Q: What does r²SCAN give for the (010) surface of alpha-Bi2O3 in P21/c (8.1 Å film)?
A: The ionization energy is 5.28 eV.

Task: estimate the LAK result for a sheet of Bi2S3.
Answer: ionization energy 6.83 eV

Task: estimate the GGA-PBE result for a film, in (110) orientation, of LiN3Si2 (about 9 Å thick (on the ordered crystal's own axes), with Na for the outermost Li).
Answer: ionization energy 4.25 eV

Q: What does HSE06@PBE give for a (001)-oriented surface of tetragonal O4PbW (11.6 Å film) (remark: doubtful: the step to a band edge, which was taken from another method's bands, may not hold here)?
A: The ionization energy is 7.58 eV.

Task: estimate the PBEsol+D3 result for a (11-20)-oriented surface of CuPt-ordered AsGa2P (3.9 Å film).
Answer: ionization energy 5.40 eV

Task: estimate the rev-vdW-DF2 result for a sheet of SnGeS2 in Pmc21 (3 layers) (remark: doubtful).
Answer: ionization energy 4.17 eV

Q: What does r²SCAN give for a (0001)-oriented surface of hexagonal Cl3La (8.7 Å film)?
A: The ionization energy is 7.45 eV.

Task: estimate the GGA-PBE result for a film, in (10-10) orientation, of ClLi (about 14 Å thick, with Br for the outermost Cl).
Answer: ionization energy 6.82 eV

Task: estimate the GGA-PBE result for a (100)-oriented surface of β-AlGaO3 (11.9 Å film).
Answer: ionization energy 7.10 eV

Task: estimate the HSE result for a (11-20)-oriented surface of trigonal Al2AsP in No. 156 (9.9 Å film).
Answer: ionization energy 6.02 eV

Task: estimate the GGA-PBEsol result for the Vac_Se (q = 0) defect in a sheet of SeTeW (36-atom cell) (remark: doubtful).
Answer: ionization energy 5.35 eV

Q: What does PBE+D3(BJ) give for a (11-20)-oriented surface of rhombohedral Al2NP in No. 160 (6.9 Å film)?
A: The ionization energy is 5.38 eV.

Q: What does HSE give for the (11-20) surface of Al2AsSb in R3m (6.3 Å film)?
A: The ionization energy is 5.42 eV.

Q: What does r2SCAN+D3(BJ) give for a sheet of In2TeSe in R3m (3 layers) (remark: doubtful)?
A: The ionization energy is 4.99 eV.

Q: What does PBE+rVV10L give for a two-dimensional structure of CdI2-type HfS2 (2 layers)?
A: The ionization energy is 6.37 eV.

Q: What does WC give for the (110) surface of Li3Cl2I in I4/mmm (13.7 Å film)?
A: The ionization energy is 6.15 eV.

Q: What does GGA-PBE give for a (110)-oriented surface of tetragonal BrClLi2 in No. 123 (16.0 Å film)?
A: The ionization energy is 6.88 eV.

Q: What does GGA-PBEsol give for a (001)-oriented surface of monoclinic GaInO3 (11.8 Å film)?
A: The ionization energy is 6.57 eV.

Task: estimate the HSE result for a two-dimensional structure of monoclinic PtS2Se2Sn in No. 6 (1 layer) (remark: doubtful).
Answer: ionization energy 6.44 eV

Q: What does GGA-PBE give for a (11-20)-oriented surface of rhombohedral Cd2SSe in No. 160 (4.3 Å film)?
A: The ionization energy is 5.87 eV.

Q: What does optB88-vdW give for a (100)-oriented surface of tetragonal O2Zr (7.2 Å film)?
A: The ionization energy is 6.34 eV.

Q: What does GGA-PBE give for a (100)-oriented surface of tetragonal Al3As2Bi in No. 119 (8.3 Å film)?
A: The ionization energy is 4.55 eV.

Q: What does HSE06@PBE give for a (010)-oriented surface of monoclinic HfO4Zr in No. 7 (15.1 Å film)?
A: The ionization energy is 8.25 eV.

Task: estimate the HSE result for the (11-20) surface of MgZn2S3 in P3m1 (3.9 Å film).
Answer: ionization energy 6.87 eV

Task: estimate the PBE+D3 result for a two-dimensional structure of rhombohedral GaInSe2 in No. 160 (1 layer) (remark: doubtful).
Answer: ionization energy 6.04 eV

Task: estimate the PBEsol+D3(BJ) result for a (11-20)-oriented surface of rhombohedral Cs2FH in No. 166 (4.4 Å film).
Answer: ionization energy 3.11 eV

Task: estimate the PBE+D3(BJ) result for a film, in (11-20) orientation, of AlBN2 (about 7 Å thick, with As for the outermost N).
Answer: ionization energy 5.23 eV

Q: What does DFT-LDA give for a (11-20)-oriented surface of trigonal CdSSeZn in No. 156 (4.0 Å film)?
A: The ionization energy is 6.23 eV.

Q: What does PBEsol+D3 give for a (010)-oriented surface of monoclinic Cd3MgS4 in No. 11 (3.8 Å film)?
A: The ionization energy is 5.45 eV.

Task: estimate the HSE result for a two-dimensional structure of SSeSn (remark: doubtful).
Answer: ionization energy 6.62 eV

Q: What does r²SCAN give for a (0001)-oriented surface of GeMgO3 ilmenite (4.6 Å film)?
A: The ionization energy is 5.14 eV.

Task: estimate the GGA-PBEsol result for a (110)-oriented surface of chalcopyrite CuGaSe2 (7.9 Å film).
Answer: ionization energy 5.18 eV